First-principles data

HISS gives Ir8Al7Co [Cmmm] (middle pair) (remark: doubtful: it includes the strain energy of another functional's geometry) an interaction energy of the pair (negative for attraction) of 0.508 eV.
r2SCAN+rVV10 gives monoclinic Li<sub>8</sub>Na<sub>7</sub>PbS<sub>8</sub> [Cm, #8] (far pair) an interaction energy of the pair (negative for attraction) of -0.117 eV.
PET-OMat-S (machine-learned potential) predicts that MgGa5AlN2P5 [P1] (far pair) has an interaction energy of the pair (negative for attraction) of -0.981 eV.
HSE06 predicts that hexagonal C<sub>4</sub>Ga<sub>4</sub>Mo<sub>7</sub>Ta [P-6m2, #187] (middle pair) (remark: doubtful: it includes the strain energy of another functional's geometry) has an interaction energy of the pair (negative for attraction) of -0.084 eV.
HSE06 gives triclinic Ag<sub>3</sub>Al<sub>7</sub>GeY<sub>3</sub> [P1, #1] (far pair) (remark: doubtful: it includes the strain energy of another functional's geometry) an interaction energy of the pair (negative for attraction) of 0.035 eV.
MACE-MPA-0 (machine-learned potential) predicts that trigonal CdS<sub>12</sub>Ta<sub>5</sub> [P31m, #157] (middle pair) (remark: doubtful: it includes the strain energy of another functional's geometry) has an interaction energy of the pair (negative for attraction) of 0.026 eV.
PBEsol predicts that monoclinic Ag<sub>8</sub>Al<sub>7</sub>Sn [C2/m, #12] (close pair) (remark: doubtful) has an interaction energy of the pair (negative for attraction) of 0.034 eV.
TM predicts that monoclinic Hf<sub>13</sub>Re<sub>2</sub>Te<sub>10</sub> [C2/m, #12] (middle pair) (remark: doubtful: it includes the strain energy of another functional's geometry) has an interaction energy of the pair (negative for attraction) of 0.259 eV.
HISS gives triclinic Ag<sub>8</sub>InTe<sub>6</sub> [P1, #1] (middle pair) (remark: doubtful: it includes the strain energy of another functional's geometry) an interaction energy of the pair (negative for attraction) of -1.000 eV.
LDA predicts that monoclinic ClPd<sub>6</sub>Se<sub>7</sub> [P2<sub>1</sub>/m, #11] (middle pair) (remark: doubtful: it includes the strain energy of another functional's geometry) has an interaction energy of the pair (negative for attraction) of 0.103 eV.
HSE06 gives monoclinic N<sub>2</sub>Pd<sub>9</sub>Te<sub>16</sub> [C2/m, #12] (close pair) (remark: doubtful: it includes the strain energy of another functional's geometry) an interaction energy of the pair (negative for attraction) of -0.603 eV.
PET-OMAD-S (machine-learned potential) predicts that tetragonal CdGa<sub>11</sub>Sc<sub>4</sub> [P4/mmm, #123] (middle pair) has an interaction energy of the pair (negative for attraction) of -0.022 eV.
PBEsol predicts that monoclinic Bi<sub>10</sub>O<sub>12</sub>Se<sub>9</sub>Sn<sub>2</sub> [Cm, #8] (far pair) (remark: doubtful: the cells may differ in a second way, such as a distortion that only some of them made, so their differences needn't come from the stated change) has an interaction energy of the pair (negative for attraction) of -0.363 eV.
AM05 gives orthorhombic Cu<sub>7</sub>PdSr<sub>8</sub> [Pmm2, #25] (middle pair) (remark: doubtful: it includes the strain energy of another functional's geometry) an interaction energy of the pair (negative for attraction) of 0.070 eV.
r2SCAN predicts that Ba6Au3Cu9Zn2As10 [C2] (close pair) (remark: doubtful) has an interaction energy of the pair (negative for attraction) of -0.012 eV.
r2SCAN predicts that monoclinic Hf<sub>7</sub>N<sub>8</sub>Pd [Cm, #8] (close pair) (remark: doubtful) has an interaction energy of the pair (negative for attraction) of -0.576 eV.